Computed values

ωB97M-V/SMD//B3LYP-D4 with no outer waters and a literature proton hydration energy predicts that the aqueous equilibrium [Cd(C5H7O2)(H2O)5]⁺ ⇌ [Cd(C5H7O2)(OH)(H2O)2] + 2 H2O + H⁺ (ligand, in any protonation state: acetylacetonate) (remark: this method missed its lab check; the method's mean absolute error on like measurements is 4.1 log units) has a −log₁₀ K$_{a}$ (T = 25 °C) of 6.8 and a standard reaction Gibbs energy at 25 °C of 38.9 kJ/mol.
PBE0-D3(BJ)/SMD//B3LYP-D4 predicts that the aqueous cleavage of the Si-N bond of SiF3-NHSi(NH2)3 (a cluster model of silicon nitride) by water (helped by H3PO4) (3 further explicit waters, etchant at 1 mol/L, associative path) (remark: this method missed its lab check) has a ΔG(separated reactants → adduct IM3) at 25 °C of -29.6 kJ/mol, a G(TS4) − G(separated reactants) for Si-N cleavage at 25 °C of -28.2 kJ/mol and a Gibbs free energy of the product complex relative to the separated reactants at 25 °C of -60.6 kJ/mol.
r2SCAN gives H interstitial at the perfect screw (0°) dislocation in InP (indium phosphide) (F-43m) (Burgers vector 1/2⟨110⟩, line along ⟨110⟩, core structure: glide set, reconstructed with a double period, one defect per 16.7 Å of line) (remark: this method missed its lab check in Si) a defect–dislocation binding energy at E$_{F}$ = E$_{V}$ + 0.25 eV, positive for attraction of 1.03 eV and a defect–dislocation binding energy at E$_{F}$ = E$_{V}$ + 0.93 eV, positive for attraction of 1.30 eV.
r2SCAN predicts that an O atom (bonded to 1 Ga and 2 Zn; 3.16 Å from the defect) at interstitial H (charge +1; as a hydroxyl; nearest metals Zn at 2.2 Å, Ga at 2.5 Å, Zn at 2.5 Å, Zn at 2.9 Å and Ga at 3.0 Å) in amorphous Ga-Zn-O with Ga:Zn = 1:2 (remark: not checked against measurements; a learned potential made the glass; without the cell's charged background, about 0.2 eV higher per unit of positive charge; with the core hole its sign may differ) has an initial-state O 1s binding energy relative to the average for oxygen in the defect-free film of -0.21 eV and an initial-state O 1s core-level shift (CLS) from the same atom's binding energy in the pristine structure of 0.05 eV.
rev-vdW-DF2 predicts that AlH$_{3}$(N(CH$_{3}$)$_{3}$) adsorbed on the (111) surface of iridium precovered with 6.8 Cl per nm² (supercell area of 1.03 nm²) (remark: an adsorbed state may be short-lived; it may split as it lands) has a closest Al(ads)–Ir(surf) contact of 2.49 Å, a closest H(ads)–Ir(surf) contact of 1.64 Å, an intramolecular Al–N bond length of the adsorbed species of 2.01 Å, an intramolecular C–N bond length of the adsorbed species of 1.50 Å and an intramolecular Al–H bond length of the adsorbed species of 1.96 Å.
HSE06 on r²SCAN geometries gives an In atom (bonded to 6 O at 2.09 to 2.36 Å) (the higher in coupling of 2 such) in amorphous InGaZnO_x (In/Ga/Zn molar ratio 3/2/1) (defect-free, melt-quenched sample 5) (remark: such values missed their lab check, which had only other elements; a learned potential made the glass) a quadrupole coupling constant C_Q of ¹¹⁵In of -223 MHz.
HSE06 predicts that interstitial Ir in monoclinic HfO2 (P21/c) (charge 0, spin 1/2, about C1 symmetry, nucleus: O with 1 Ir at 2.08 Å and 3 Hf at 2.14 to 2.16 Å, 2.08 Å from the atom with the most spin) (remark: this charge is never the stable one) has an isotropic part of the ¹⁷O hyperfine tensor of -4.86 MHz, a uniaxial hyperfine constant b of the oxygen-17 nucleus (A∥ = a + 2b) of -2.38 MHz, an e²qQ/h for ¹⁷O of -4.07 MHz, a η of 0.49, a site spin magnetisation (Voronoi-cell integration) of 0.014 electrons and a local p-channel spin population (PAW-sphere projection) of 0.003 electrons.
rev-vdW-DF2 gives the band of the Si-O stretch of OH bonded to Si (2 modes per cell) at the reacting site after the step O-MoCl4* + H2O → O-MoCl3(OH)* + HCl (earlier: MoCl5 binds at O-H and loses Cl as HCl) on OH-terminated α-cristobalite SiO$_{2}$(101) with 4.9 single Si-OH groups per nm² (1.6 nm² surface cell) (remark: such values missed their lab check in r2SCAN+rVV10; the product may have lower forms) an intensity-weighted mean harmonic frequency of 887 cm⁻¹.
B3LYP-D4/C-PCM gives the first transition state in the aqueous cleavage of the Si-Cl bond of Si(SiH3)3-Cl (a cluster model of silicon after a halogen's etch) by water (4 further explicit waters, in pure water, associative path; at this point: Si-O forms) a Si-Cl bond distance (bond to the leaving group) of 2.321 Å, an absolute value of the imaginary frequency of 40 cm⁻¹, an incipient Si–O bond length of 2.187 Å and an angle between the forming bond and the leaving-group bond of 178 deg.
rev-vdW-DF2 gives CH$_{3}$CH$_{2}$I/Ru(0001) precovered with p-cymene at a density of 0.6 nm⁻² (1.59 nm² cell, cymene: p-cymene) a closest I(ads)–Ru(surf) contact of 2.69 Å, an intramolecular C–H bond length of the adsorbed species of 1.10 Å, a length of the C–C bond in the adsorbed state of 1.50 Å and an intramolecular C–I bond length of the adsorbed species of 2.29 Å.
RPBE on r²SCAN+rVV10 geometries predicts that a shorted FeCAP made of (111)-oriented Pca21 HfO$_{2}$ and Ru(0001) electrodes (6 cation planes thick, hcp Ru strained to fit the film, abrupt single-domain model, polarization counted from cubic fluorite, with 1/2 O added and 1/2 H added for each outermost cation at its top interface, polarized toward the top interface) (remark: not checked against measurements) has an electron barrier shift ΔΦ$_{e}$ at the upper interface (nonstoichiometric minus stoichiometric) of 0.06 eV.
ωB97X-D3(BJ) predicts that the gas-phase ligand exchange WH2Cp2 + BCl3 → WHCp2Cl + BHCl2 has a ΔS$_{r}$(T = 298 K, P = 1 bar) of 11.9 J/(mol K) and a reaction zero-point energy change ΔE$_{ZPE}$ of 3.8 kJ/mol.
PBEsol on r²SCAN geometries gives vacancy-mediated migration of Ag in RuTi intermetallic (Pm-3m) (substitutional on the Ti site, paired with V_Ti) (remark: not checked against measurements; may not be converged with the cell's size) a solute–vacancy binding energy (positive = attractive) of -0.44 eV.
ωB97M-V/C-PCM//B3LYP-D4 predicts that the aqueous reaction SiH(OH)$_{2}$-NHSiH$_{3}$ + HF + H$_{3}$PO$_{4}$ (Si–N cleavage, silicon nitride cluster model) (with 3 extra water molecules treated explicitly, 1 mol L⁻¹ preassembled etchant, via an associative pathway) (remark: this method missed its lab check; no saddle was found, so a constrained structure stands in for it) has a G$_{rel}$(TS2) at 25 °C (Si–N bond rupture, isolated reactants = 0) of -8.2 kJ/mol.
HSE06 on r²SCAN geometries predicts that an O atom (bonded to 3 In; 3.37 Å from the defect) at interstitial H (charge -1; as a hydroxyl; nearest metals In at 2.6 Å, In at 2.7 Å, In at 2.7 Å, In at 2.7 Å and In at 2.9 Å) in amorphous In$_{2}$O$_{3}$ (a-In$_{2}$O$_{3}$) (remark: such values missed their lab check; a learned potential made the glass; it may ionize in a larger cell; metals trap two of the electrons, and in HSE06 such forms are almost never as stable as charge +1) has a C_Q (e²qQ/h) of ¹⁷O of 5.82 MHz.
LAK on r²SCAN geometries gives anatase TiO$_{2}$ (I41/amd) with F/(F+O) = 1.56% (9.1×10²⁰ cm⁻³) (non-SOC calculation, ordered array of neutral impurities, host at its undoped r2SCAN lattice constants) (remark: the same calculation in HSE06 missed its lab check) a calculated E$_{g}$(doped) − E$_{g}$(undoped), taken between host-like band edges of 0.071 eV.
r2SCAN predicts that an O atom (bonded to 2 In and 2 Zn; 2.63 Å from the defect) at an O vacancy holding two H (charge 0; as two H on metals; the missing O was bonded to 3 In and 1 Zn; nearest metals In at 2.0 Å, In at 2.1 Å, Zn at 2.5 Å, In at 2.6 Å and Zn at 3.2 Å) in amorphous In-Ga-Zn oxide (In:Ga:Zn = 2:1:3) (remark: such values missed their lab check; a learned potential made the glass) has a C_Q (e²qQ/h) of ¹⁷O of -2.85 MHz and a quadrupole asymmetry parameter η of 0.79.
PBEsol ΔSCF on r²SCAN+rVV10 geometries predicts that an O atom (in O2Ru; bonded to Ru) of reacted RuO4 (split into ClO2Ru (with Cl from the slab, on Si) and 2 × O (on Si)) on fully Cl-covered Si(111) (one terminal Cl per top Si) (adsorption density 0.87 nm⁻²) (remark: not checked against measurements; other products may be lower; less sure, as electrons probably drifted into a level that the hole pulls down) has a chemical shift ΔE$_{b}$ of the oxygen 1s binding energy relative to oxygen bonded to ruthenium in RuO$_{4}$ vapour of -2.31 eV.
ωB97M-V/SMD//B3LYP-D4 predicts that the second transition state in the aqueous cleavage of the Hf-O bond of Hf(OH)3-OHf(OH)3 (a cluster model of HfO2) by two HF (3 further explicit waters, etchant at 1 mol/L, its parts already together, a path on which the metal first binds the new group; at this point: Hf-F forms) has a Hf–O(leaving group) Wiberg bond index of 0.49, an intrinsic atomic orbital (IAO) charge on the Hf center of 1.77 e, an IAO charge on the leaving O of -0.81 e and a Wiberg bond index (WBI) for the incipient Hf–F bond of 0.11.
TASK on r²SCAN geometries predicts that AlAs (F-43m) at a substitutional Be doping level of 3.4×10²⁰ cm⁻³ (Al-site dopant fraction x = 1.56%) (non-SOC calculation, ordered array of neutral impurities, host at its undoped r2SCAN lattice constants) (remark: the same calculation in HSE06 missed its lab check) has a calculated band-gap change ΔE$_{g}$ for jellium hole doping of the pure host to the same carrier concentration of 0.014 eV, an optical effective mass of the undoped host with the same number of holes in a jellium background of 0.540 m_0 and a bare plasma energy of the undoped host with the same number of holes in jellium of 0.934 eV.
DD-PBE0 on HSE06 geometries gives a Ca–Ca defect pair (Ca$_{\mathrm{Al}}$–Ca$_{\mathrm{Al}}$) in α-Al$_{2}$O$_{3}$ (R-3c) (q = -1, S = 1/2, approximately C1 symmetry) a total aluminum spin population of -0.01 electrons, a total calcium spin population of 0.01 electrons and a total oxygen spin population of 1.00 electrons.
r2SCAN predicts that oxygen vacancy near the a-La$_{2}$O$_{3}$/a-HfO$_{2}$ interface (interface 1, depth 0.5 Å into a-La$_{2}$O$_{3}$, CN(Hf) = 1, CN(La) = 3, Fermi energy at the a-La$_{2}$O$_{3}$ VBM, molecular O$_{2}$ as reference) (remark: one site in one model; a lower structure may be missing; not checked against measurements) has a defect formation energy in charge state +2 of 0.98 eV.
HISS gives fluorine incorporated in place of oxygen in an amorphous InGaZnO$_{4}$ network quenched at 3 kelvin per picosecond (O position, pre-defect bond distances (Å): 1.96 (Zn), 2.02 (Ga), 2.19 (In), 2.26 (In)) (remark: a learned potential made the glass; not checked against measurements; one site in one model) a Fermi level, counted upwards from the conduction band minimum, at which the ion takes two electrons and parts into a neutral O vacancy and a distant ion (charge +1) of 0.44 eV.
r²SCAN+rVV10 predicts that O$_{2}$(ads) on bare monoclinic-phase WO$_{3}$(001) (0.92 intact molecules per nm²) has a net atoms-in-molecules (Bader) charge on the adsorbate of 0.01 e, a VL shift upon adsorption of -0.18 eV and a modulus of the adsorbate's Hirshfeld-projected spin magnetic moment of 1.95 Bohr magnetons.
r²SCAN + T-matrix gives the O vacancy in β-Ga$_{2}$O$_{3}$ (C2/m) (+2 charged defect at the triply coordinated O position with two Ga neighbors on tetrahedral sites) (remark: not checked against measurements; the defect's scattering is probably a little low; a charged defect's resonance can depend on the cell's size; a lower structure may have been missed; this charge state may not be the stable one) a lowest phonon scattering resonance frequency (sharp or broad) from phase-shift analysis of 2.1 THz.
rev-vdW-DF2 predicts that cyclo[CH$_{2}$CH$_{2}$CH$_{2}$CH$_{2}$CH] on D0₂₃ ZrAl$_{3}$(110) with Al termination (remark: this method missed its lab check) has a formation energy ΔE$_{f}$ with respect to gaseous CH$_{4}$ and H$_{2}$ of 3.52 eV.
a mean-field microkinetic model on rev-vdW-DF2 (worse than guessing on published processes) predicts that the TiI4/SiH3CH3 thermal ALD process for TiSi2 on Si-terminated C49 TiSi2(021) (a < c < b setting) (doses: 10 Pa for 2 s then 100 Pa for 10 s, with 5 s purges) (remark: this model missed its lab check; saturation is unsure, as dense layers rebuild the surface; no growth of TiSi2, with solid C favoured; that may be false, as this functional puts deposition too far uphill) has a net number of Si atoms deposited per unit area per cycle at 300 °C of 0.00 atoms/nm², a net number of Ti atoms deposited per unit area per cycle at 300 °C of 0.00 atoms/nm², a net number of Si atoms deposited per unit area per cycle at 400 °C of 0.00 atoms/nm² and a net number of Ti atoms deposited per unit area per cycle at 400 °C of 0.00 atoms/nm².
harmonic transition-state theory on r²SCAN+rVV10//rev-vdW-DF2 predicts that the reaction SiH2I2* → SiH2I* + I* on Si-terminated IrSi(011) (axes b < a < c) precovered with 5.1 F per nm² (1.57 nm² cell) (remark: the same calculation in rev-vdW-DF2 missed its lab check on clean surfaces' barriers; a bond is so stretched that an adsorbate may be little more than its pieces; an adsorbed state may be short-lived) has a log₁₀(k_−1/s⁻¹), reverse step, per site with θ = 1 for each reacting adsorbate, T = 300 °C of -11.6.
HISS predicts that an In–N defect pair (In$_{\mathrm{Ga}}$–N$_{\mathrm{i}}$) in wurtzite GaN (P6$_{3}$mc) (spin magnetic moments of 1 and 0 μB in charge states 0 and -1, respectively) (remark: the pair isn't bound at some charges; this method missed its lab check) has a (0/-) acceptor level above the valence band of 3.07 eV and a (0/-) acceptor level below the conduction band of 0.98 eV.
HSE06 predicts that a Ge vacancy near the interface of SiO2 on Ge(001) (0.8 Å into the Ge from interface 1, at a site bonded to 2 Ge + 2 O) (remark: one site in one model; one charge is only metastable; includes a wider rearrangement of the stack; not converged with the cell's size; this method missed its lab check) has an optical (vertical) transition level ε$_{opt}$(+1→0) above the valence band edge of Ge of 0.01 eV, a lattice relaxation energy following the vertical +1 → 0 transition of 0.29 eV and a mass-weighted atomic displacement on charge capture or emission, ΔQ (+1/0) of 3.9 amu^½ Å.
r²SCAN+rVV10 gives aluminum- and chlorine-doped tetragonal ZrO$_{2}$ (space group P42/nmc) with Al on 6.25% of the cation sites and Cl on 3.12% of the anion sites (cell and ions relaxed to zero stress, single Zr$_{30}$Al$_{2}$O$_{62}$Cl$_{2}$ SQS cell) a crystallographic density of 5.858 g/cc and an effective polar phonon wavenumber of 202 cm⁻¹.
harmonic transition-state theory on rev-vdW-DF2 gives the reaction of adsorbed Mo(OH)Cl$_{4}$ with adsorbed H to form adsorbed MoCl$_{4}$ and adsorbed H$_{2}$O on the Si-terminated (110) facet of Mo$_{5}$Si$_{3}$ (remark: this method missed its lab check on barriers; the barrier may be far too high, as the path may not begin at the reactant's lowest pose; only an estimate, as no saddle converged; further bonds break past the saddle) a log10 of the forward rate constant in s⁻¹ at 200 °C, per site at unit coverages of -3.6, a log10 of the forward rate constant in s⁻¹ at 300 °C, per site at unit coverages of -0.4 and a log10 of the forward rate constant in s⁻¹ at 400 °C, per site at unit coverages of 2.0.